V substituted at the Zr position in non-crystalline Ru50Zr50, mean over sites
functional: DFT-r2SCAN
remark: this method missed its lab check; a learned potential made the glass; only 1 site gave a value; sites were chosen for an easy hop of the host's atom
activation energy of the vacancy hop relative to that of Zr itself (difference in barriers minus vacancy binding): 0.36 eV